Simulation summary

We ran r2SCAN+rVV10 on the reaction Ti-O + NH3 → Ti-NH2 + H-O of one molecule with one Ti-O bond in vitreous TiSi₂O₆ (one site selected for a low-lying product, d(Ti–O) = 2.18 Å, ∠Ti–O–Ti = 92° and 98° involving this bond, attacked Ti with 6 O neighbors, leaving O with 3 Ti) (remark: not checked against measurements; a learned potential made the glass; other bonds change too; the search is unsure in glasses with a metal) and found that its pre-reactive complex energy relative to the separated reactants (free molecule and empty glass) is -1.02 eV.
When the reaction Y-O + H2 → Y-H + H-O of one molecule with one Y-O bond in vitreous Y₂O₃ (one scissile bond of 2.29 Å selected for a low-lying transition state, with 6 O around the target Y and 3 Y around the leaving O, whose other bonds are at 104° and 151° to it) is calculated with r2SCAN on r2SCAN+rVV10 geometries (remark: not checked against measurements; a learned potential made the glass; the search is unsure in glasses with a metal), the pre-reactive complex energy relative to the separated reactants (free molecule and empty glass) is 0.34 eV.
When the reaction Si-CH3 + HBr → Si-Br + CH4 of one molecule with one Si-CH3 bond in methyl-terminated OSG (SiCOH) with Me/Si = 1.0 (Si₂₂C₂₂O₃₃H₆₆ cell) (one bond chosen for a low TS, 1.84 Å long, coordination 3 O + 1 C at the attacked Si and 3 H + 1 Si at the leaving C, angles to the bond at that C 111°, 111°, 112°) is calculated with rev-vdW-DF2 on r2SCAN+rVV10 geometries (remark: not checked against measurements; the glass is a bond-switching model), the pre-reactive complex energy relative to the separated reactants (free molecule and empty glass) is -0.50 eV.
When the reaction Ge-S + NH3 → Ge-NH2 + H-S of one molecule with one Ge-S bond in vitreous GeS₂ (representative scissile bond of 2.23 Å, attacked Ge center 4-fold coordinated by S, departing S 2-fold by Ge with a bond angle of 109°) is calculated with rev-vdW-DF2 on r2SCAN+rVV10 geometries (remark: not checked against measurements; a learned potential made the glass), the pre-reactive complex energy relative to the separated reactants (free molecule and empty glass) is 0.13 eV.